According to DFT-r2SCAN, Ru2LaCaSi4 (No. 6) has a G-modulus of 60.5 GPa, a Young's modulus of 155 GPa, a ν of 0.28, a calculated density of 5.51 g/cc, a bulk modulus (K) of 120 GPa and a universal elastic anisotropy index of 0.46.

According to DFT-r2SCAN, Sn6Nb6Hf (No. 191) has a G-modulus of 79.5 GPa, a Young's modulus of 195 GPa, a ν of 0.23, a calculated density of 8.83 g/cc, a bulk modulus (K) of 119 GPa and a universal elastic anisotropy index of 0.07.

According to DFT-r2SCAN, MgAgP2O7 (No. 5) has a G-modulus of 55.4 GPa, a Young's modulus of 143 GPa, a ν of 0.29, a calculated density of 4.05 g/cc, a bulk modulus (K) of 108 GPa and a universal elastic anisotropy index of 0.80.

According to r²SCAN+rVV10, SnBaNa2Te4 (No. 121) has a G-modulus of 7.9 GPa, a Young's modulus of 21.4 GPa, a ν of 0.36, a calculated density of 5.06 g/cc, a bulk modulus (K) of 25.9 GPa and a universal elastic anisotropy index of 6.2.

According to DFT-r2SCAN, Sn3In2Rh6B2 (No. 189) has a G-modulus of 75.7 GPa, a Young's modulus of 196 GPa, a ν of 0.29, a calculated density of 9.64 g/cc, a bulk modulus (K) of 159 GPa and a universal elastic anisotropy index of 0.25.

At the DFT-r2SCAN level, AlY5 (No. 12) shows a G-modulus of 28.1 GPa, a Young's modulus of 69.8 GPa, a ν of 0.24, a calculated density of 4.30 g/cc, a bulk modulus (K) of 44.4 GPa and a universal elastic anisotropy index of 1.0.

At the r²SCAN+U level, CrIn2ZnO6 (No. 1) shows a G-modulus of 62.0 GPa, a Young's modulus of 164 GPa, a ν of 0.32, a calculated density of 6.54 g/cc, a bulk modulus (K) of 142 GPa and a universal elastic anisotropy index of 0.87.

According to DFT-r2SCAN, Mg3Ti2O7 (Cmc21) has a G-modulus of 89.1 GPa, a Young's modulus of 228 GPa, a ν of 0.28, a calculated density of 3.85 g/cc, a bulk modulus (K) of 170 GPa and a universal elastic anisotropy index of 0.24.

At the DFT-r2SCAN level, VNb2C2 (No. 12) shows a G-modulus of 139 GPa, a Young's modulus of 347 GPa, a ν of 0.25, a calculated density of 7.09 g/cc, a bulk modulus (K) of 234 GPa and a universal elastic anisotropy index of 0.38.

According to DFT-r2SCAN, Pt12Mn3Nb (No. 123) has a G-modulus of 94.0 GPa, a Young's modulus of 249 GPa, a ν of 0.32, a calculated density of 17.8 g/cc, a bulk modulus (K) of 235 GPa and a universal elastic anisotropy index of 0.39.

At the DFT-r2SCAN level, In14Ir7Zr9 (No. 225) shows a G-modulus of 52.7 GPa, a Young's modulus of 137 GPa, a ν of 0.30, a calculated density of 9.99 g/cc, a bulk modulus (K) of 116 GPa and a universal elastic anisotropy index of 0.01.

According to DFT-r2SCAN, CrSmB4 (No. 55) has a G-modulus of 201 GPa, a Young's modulus of 450 GPa, a ν of 0.12, a calculated density of 6.64 g/cc, a bulk modulus (K) of 197 GPa and a universal elastic anisotropy index of 0.08.

According to r²SCAN+rVV10, InAgCs2Cl6 double perovskite (No. 225) has a G-modulus of 14.2 GPa, a Young's modulus of 37.5 GPa, a ν of 0.32, a calculated density of 4.11 g/cc, a bulk modulus (K) of 34.2 GPa and a universal elastic anisotropy index of 0.10.

At the DFT-r2SCAN level, CoGdGe (No. 62) shows a G-modulus of 59.0 GPa, a Young's modulus of 142 GPa, a ν of 0.20, a calculated density of 8.75 g/cc, a bulk modulus (K) of 77.4 GPa and a universal elastic anisotropy index of 0.74.

At the DFT-r2SCAN level, In4Pd2NiSr (No. 166) shows a G-modulus of 28.9 GPa, a Young's modulus of 75.6 GPa, a ν of 0.31, a calculated density of 7.81 g/cc, a bulk modulus (K) of 61.4 GPa and a universal elastic anisotropy index of 2.0.

According to DFT-r2SCAN, FeMnV6 (No. 139) has a G-modulus of 77.2 GPa, a Young's modulus of 191 GPa, a ν of 0.24, a calculated density of 6.74 g/cc, a bulk modulus (K) of 123 GPa and a universal elastic anisotropy index of 0.24.

At the DFT-r2SCAN level, Fe4CoGe2 (R-3m) shows a G-modulus of 63.9 GPa, a Young's modulus of 167 GPa, a ν of 0.30, a calculated density of 8.36 g/cc, a bulk modulus (K) of 140 GPa and a universal elastic anisotropy index of 0.49.

According to r²SCAN+rVV10, H5As3O10 (No. 2) has a G-modulus of 21.7 GPa, a Young's modulus of 53.0 GPa, a ν of 0.22, a calculated density of 3.63 g/cc, a bulk modulus (K) of 27.8 GPa and a universal elastic anisotropy index of 3.8.

According to r²SCAN+rVV10, Bi4Pd2Ba3 (No. 12) has a G-modulus of 18.6 GPa, a Young's modulus of 48.9 GPa, a ν of 0.31, a calculated density of 8.06 g/cc, a bulk modulus (K) of 40.7 GPa and a universal elastic anisotropy index of 1.3.

At the DFT-r2SCAN level, CsCl-type CuGd shows a G-modulus of 35.0 GPa, a Young's modulus of 90.2 GPa, a ν of 0.29, a calculated density of 8.63 g/cc, a bulk modulus (K) of 71.4 GPa and a universal elastic anisotropy index of 0.00.

At the r²SCAN+U level, Suzuki-type VLi6Cl8 shows a G-modulus of 20.4 GPa, a Young's modulus of 50.0 GPa, a ν of 0.23, a calculated density of 2.31 g/cc, a bulk modulus (K) of 30.7 GPa and a universal elastic anisotropy index of 0.09. In experiments on VLi6Cl8 (Fm-3m), the density is 2.28 g/cm³ (powder).

At the DFT-r2SCAN level, InNi2Y4Ge4 (No. 12) shows a G-modulus of 61.2 GPa, a Young's modulus of 151 GPa, a ν of 0.23, a calculated density of 6.69 g/cc, a bulk modulus (K) of 94.6 GPa and a universal elastic anisotropy index of 0.27.

According to DFT-r2SCAN, Ga3Au3Y (No. 11) has a G-modulus of 28.3 GPa, a Young's modulus of 77.8 GPa, a ν of 0.38, a calculated density of 11.2 g/cc, a bulk modulus (K) of 103 GPa and a universal elastic anisotropy index of 0.80.

According to r²SCAN+rVV10, Ag3SiTe4 (No. 121) has a G-modulus of 9.0 GPa, a Young's modulus of 25.5 GPa, a ν of 0.41, a calculated density of 5.97 g/cc, a bulk modulus (K) of 49.9 GPa and a universal elastic anisotropy index of 1.5.

According to DFT-r2SCAN, Ta2LaLi2O7 (No. 139) has a G-modulus of 72.9 GPa, a Young's modulus of 181 GPa, a ν of 0.24, a calculated density of 7.24 g/cc, a bulk modulus (K) of 94.9 GPa and a universal elastic anisotropy index of 1.3.

At the DFT-r2SCAN level, CuNi4La2As3 (No. 115) shows a G-modulus of 52.9 GPa, a Young's modulus of 139 GPa, a ν of 0.32, a calculated density of 8.01 g/cc, a bulk modulus (K) of 127 GPa and a universal elastic anisotropy index of 0.36.

At the DFT-r2SCAN level, CoP (No. 62) shows a G-modulus of 118 GPa, a Young's modulus of 296 GPa, a ν of 0.25, a calculated density of 6.60 g/cc, a bulk modulus (K) of 199 GPa and a universal elastic anisotropy index of 0.09. In experiments on CoP (Pnma), the density is 6.402 g/cm³ (x-ray).

At the DFT-r2SCAN level, K3Gd(BH4)6 (P21/c) shows a G-modulus of 7.0 GPa, a Young's modulus of 17.9 GPa, a ν of 0.28, a calculated density of 1.69 g/cc, a bulk modulus (K) of 13.6 GPa and a universal elastic anisotropy index of 0.43.

According to DFT-r2SCAN, Ga4Au3PdBa2 (No. 115) has a G-modulus of 19.4 GPa, a Young's modulus of 53.3 GPa, a ν of 0.37, a calculated density of 9.27 g/cc, a bulk modulus (K) of 69.4 GPa and a universal elastic anisotropy index of 1.1.

According to r²SCAN+U, CoLa4O8 (No. 15) has a G-modulus of 64.5 GPa, a Young's modulus of 163 GPa, a ν of 0.26, a calculated density of 6.79 g/cc, a bulk modulus (K) of 113 GPa and a universal elastic anisotropy index of 0.19.

According to DFT-r2SCAN, In2Cu4La3 (No. 12) has a G-modulus of 21.2 GPa, a Young's modulus of 57.4 GPa, a ν of 0.35, a calculated density of 7.24 g/cc, a bulk modulus (K) of 64.3 GPa and a universal elastic anisotropy index of 0.87.

According to r²SCAN+U, Sr3LaTi2O8 (P1) has a G-modulus of 54.2 GPa, a Young's modulus of 143 GPa, a ν of 0.32, a calculated density of 5.36 g/cc, a bulk modulus (K) of 129 GPa and a universal elastic anisotropy index of 0.86.